First-principles data

Formula, Case, Method, Remark, Difference in average electron barrier height of the two interfaces (polarization up minus down) [eV], E_up − E_down per unit area [J m-2]
ferroelectric Pca2_1 Hf0.5Zr0.5O2(001) film sandwiched between Ti-terminated TiN(111) electrodes under short-circuit conditions, "8 cation planes thick, ordered alloy, rock-salt TiN strained to fit the film, single domain, polarization counted from cubic fluorite, with Ge in place of all the outermost cations at its top interface", LDA on r2SCAN+rVV10 geometries, not checked against measurements; an interface reacted, -0.05, -0.76